Formula	System	Method	Remark	Result
heavily Cl-doped In₂O₃ (Ia-3) with 1.04% substitution on the O sublattice (4.8×10²⁰ cm⁻³)	without spin-orbit coupling, periodic arrangement of neutral dopant atoms, undoped bulk r2SCAN cell dimensions	TASK on r2SCAN geometries	not checked against measurements	E_V(doped) − E_V(undoped) with the host cores aligned -0.016 eV; fraction of spectral weight preserved at the valence band edge 98 %; VBM weight on Cl 0.1 %; CBM energy of the doped crystal relative to the pristine CBM, after alignment at the host cores -0.030 eV; band-unfolding weight of the CBM state 99 %; Cl contribution to the conduction band minimum 0.5 %
crystalline InAlP₂ (P-4m2) with 3.4×10²⁰ cm⁻³ of Sn impurities at 3.12% Al-site occupancy	chemically ordered alloy, periodic neutral impurities, r2SCAN lattice of the undoped host, spin-orbit coupling neglected	TASK on r2SCAN geometries	not checked against measurements	E_V(doped) − E_V(undoped) with the host cores aligned -0.009 eV; fraction of spectral weight preserved at the valence band edge 99 %; VBM weight on Sn 0.3 %; spin splitting at the top of the valence band (E_minority − E_majority) 0.012 eV; CBM energy of the doped crystal relative to the pristine CBM, after alignment at the host cores -0.017 eV; band-unfolding weight of the CBM state 98 %
AlAs (F-43m) with Mg replacing 3.12% of the Al atoms (6.8×10²⁰ cm⁻³)	without spin-orbit coupling, periodic arrangement of neutral dopant atoms, undoped bulk r2SCAN cell dimensions	r2SCAN	not checked against measurements	E_V(doped) − E_V(undoped) with the host cores aligned 0.074 eV; fraction of spectral weight preserved at the valence band edge 94 %; VBM weight on Mg 0.8 %; CBM energy of the doped crystal relative to the pristine CBM, after alignment at the host cores 0.050 eV; band-unfolding weight of the CBM state 99 %; Mg contribution to the conduction band minimum 0.5 %
In2O3 (Ia-3) with B on 6.25% of the In sites (1.9×10²¹ cm⁻³)	periodic array of neutral dopants, site beside 6 O, at the undoped r2SCAN lattice, site symmetry 1, no spin-orbit coupling	TASK on r2SCAN geometries	not checked against measurements; another form is close in energy, and other methods may prefer it	E_V(doped) − E_V(undoped) with the host cores aligned 0.060 eV; fraction of spectral weight preserved at the valence band edge 52 %; VBM weight on B 0.0 %; CBM energy of the doped crystal relative to the pristine CBM, after alignment at the host cores 0.089 eV; band-unfolding weight of the CBM state 90 %; B contribution to the conduction band minimum 0.7 %
InSb (F-43m) with Mg replacing 1.56% of the In atoms (2.3×10²⁰ cm⁻³)	ordered neutral dopants, r2SCAN+rVV10 lattice parameters of the pristine host, spin-orbit coupling neglected	LAK on r2SCAN geometries	not checked against measurements	E_V(doped) − E_V(undoped) with the host cores aligned 0.019 eV; fraction of spectral weight preserved at the valence band edge 99 %; VBM weight on Mg 0.1 %; CBM energy of the doped crystal relative to the pristine CBM, after alignment at the host cores 0.042 eV; band-unfolding weight of the CBM state 98 %; Mg contribution to the conduction band minimum 0.1 %
InP (F-43m) with Ga replacing 3.12% of the In atoms (6.1×10²⁰ cm⁻³)	ordered neutral dopants, r2SCAN+rVV10 lattice parameters of the pristine host, spin-orbit coupling neglected	TASK on r2SCAN geometries	not checked against measurements	E_V(doped) − E_V(undoped) with the host cores aligned -0.007 eV; fraction of spectral weight preserved at the valence band edge 99 %; VBM weight on Ga 0.5 %; CBM energy of the doped crystal relative to the pristine CBM, after alignment at the host cores -0.038 eV; band-unfolding weight of the CBM state 98 %; Ga contribution to the conduction band minimum 2.8 %
Si3Ge (P-4m2) with Sb on 1.56% of the Ge sites (1.9×10²⁰ cm⁻³)	ordered alloy, periodic array of neutral dopants, at the undoped r2SCAN lattice, no spin-orbit coupling	TASK on r2SCAN geometries	not checked against measurements	E_V(doped) − E_V(undoped) with the host cores aligned -0.010 eV; fraction of spectral weight preserved at the valence band edge 99 %; VBM weight on Sb 0.5 %; CBM energy of the doped crystal relative to the pristine CBM, after alignment at the host cores -0.052 eV; band-unfolding weight of the CBM state 99 %; Sb contribution to the conduction band minimum 2.1 %
ZnSe (F-43m) with Na replacing 1.56% of the Zn atoms (3.4×10²⁰ cm⁻³)	without spin-orbit coupling, periodic arrangement of neutral dopant atoms, undoped bulk r2SCAN cell dimensions	TASK on r2SCAN geometries	not checked against measurements	E_V(doped) − E_V(undoped) with the host cores aligned 0.051 eV; fraction of spectral weight preserved at the valence band edge 91 %; VBM weight on Na 0.1 %; CBM energy of the doped crystal relative to the pristine CBM, after alignment at the host cores 0.046 eV; band-unfolding weight of the CBM state 97 %; Na contribution to the conduction band minimum 0.0 %
GaP (F-43m) with Cd replacing 1.56% of the Ga atoms (3.9×10²⁰ cm⁻³)	without spin-orbit coupling, periodic arrangement of neutral dopant atoms, undoped bulk r2SCAN cell dimensions	TASK on r2SCAN geometries	not checked against measurements	E_V(doped) − E_V(undoped) with the host cores aligned 0.098 eV; fraction of spectral weight preserved at the valence band edge 88 %; VBM weight on Cd 3.1 %; CBM energy of the doped crystal relative to the pristine CBM, after alignment at the host cores 0.032 eV; band-unfolding weight of the CBM state 98 %; Cd contribution to the conduction band minimum 0.4 %
rutile GeO₂ (P42/mnm) doped with Sn on 4.17% of the Ge sites (1.5×10²¹ cm⁻³)	without spin-orbit coupling, periodic arrangement of neutral dopant atoms, undoped bulk r2SCAN cell dimensions	TASK on r2SCAN geometries	not checked against measurements	E_V(doped) − E_V(undoped) with the host cores aligned -0.019 eV; fraction of spectral weight preserved at the valence band edge 99 %; VBM weight on Sn 0.0 %; CBM energy of the doped crystal relative to the pristine CBM, after alignment at the host cores 0.078 eV; band-unfolding weight of the CBM state 99 %; Sn contribution to the conduction band minimum 2.0 %
InP (F-43m) with Ga on 1.56% of the In sites (3.1×10²⁰ cm⁻³)	periodic array of neutral dopants, at the undoped r2SCAN+rVV10 lattice, no spin-orbit coupling	TASK on r2SCAN geometries	not checked against measurements	E_V(doped) − E_V(undoped) with the host cores aligned -0.004 eV; fraction of spectral weight preserved at the valence band edge 100 %; VBM weight on Ga 0.2 %; CBM energy of the doped crystal relative to the pristine CBM, after alignment at the host cores -0.020 eV; band-unfolding weight of the CBM state 99 %; Ga contribution to the conduction band minimum 1.5 %
crystalline Si₃Ge (P-4m2) with 1.9×10²⁰ cm⁻³ of Te impurities at 1.56% Ge-site occupancy	chemically ordered alloy, periodic neutral impurities, r2SCAN lattice of the undoped host, spin-orbit coupling neglected	LAK on r2SCAN geometries	not checked against measurements; its carriers are neither clearly free nor bound	E_V(doped) − E_V(undoped) with the host cores aligned -0.016 eV; fraction of spectral weight preserved at the valence band edge 98 %; VBM weight on Te 0.4 %
GaAs (F-43m) with Y replacing 3.12% of the Ga atoms (6.9×10²⁰ cm⁻³)	without spin-orbit coupling, periodic arrangement of neutral dopant atoms, undoped bulk r2SCAN cell dimensions	LAK on r2SCAN geometries	not checked against measurements	E_V(doped) − E_V(undoped) with the host cores aligned -0.056 eV; fraction of spectral weight preserved at the valence band edge 97 %; VBM weight on Y 3.5 %; CBM energy of the doped crystal relative to the pristine CBM, after alignment at the host cores 0.012 eV; band-unfolding weight of the CBM state 89 %; Y contribution to the conduction band minimum 0.1 %
Ge:Ti (Fd-3m, [Ti] = 6.8×10²⁰ cm⁻³, 1.56% of Ge sites)	neutral dopants in a periodic supercell, undoped r2SCAN lattice parameters, without SOC, CBM taken at L	LAK on r2SCAN geometries	not checked against measurements	E_V(doped) − E_V(undoped) with the host cores aligned -0.151 eV; fraction of spectral weight preserved at the valence band edge 87 %; VBM weight on Ti 9.3 %; CBM energy of the doped crystal relative to the pristine CBM, after alignment at the host cores 0.058 eV; band-unfolding weight of the CBM state 87 %; Ti contribution to the conduction band minimum 0.5 %
Mn-doped GaN (P63mc, 2.78% of Ga sites substituted, 1.2×10²¹ cm⁻³)	periodically repeated neutral impurity with 3m point symmetry, at the pure host's r2SCAN lattice constants, SOC not included	HSE06 on r2SCAN geometries	not checked against measurements	E_V(doped) − E_V(undoped) with the host cores aligned -0.083 eV; fraction of spectral weight preserved at the valence band edge 79 %; VBM weight on Mn 1.3 %; spin splitting at the top of the valence band (E_minority − E_majority) 0.057 eV; CBM energy of the doped crystal relative to the pristine CBM, after alignment at the host cores 0.049 eV; band-unfolding weight of the CBM state 99 %
bismuth-doped P6₃mc ZnO with 1.39% substitution on the zinc sublattice (5.9×10²⁰ dopant atoms/cm³)	without spin-orbit coupling, periodic arrangement of neutral dopant atoms, undoped bulk r2SCAN cell dimensions	TASK on r2SCAN geometries	not checked against measurements	E_V(doped) − E_V(undoped) with the host cores aligned -0.005 eV; fraction of spectral weight preserved at the valence band edge 96 %; VBM weight on Bi 0.0 %; CBM energy of the doped crystal relative to the pristine CBM, after alignment at the host cores 0.120 eV; band-unfolding weight of the CBM state 90 %; Bi contribution to the conduction band minimum 2.2 %